Simulation summary

Q: What does PBEsol on r2SCAN+rVV10 geometries give for a freestanding anatase (I41/amd) TiO₂ (001) slab with 6 cation layers (2×2 cell, with 1 H2O taken up on each face per 57 Å² cell) (remark: not checked against measurements; these methods wrongly put other TiO2 phases below rutile)?
A: The energy relative to the bulk rutile (P42/mnm) phase and free H2O at 0 K is 146.7 meV per cation and the energy of the crystal that it was cut from relative to the bulk rutile (P42/mnm) phase is -63.4 meV per cation.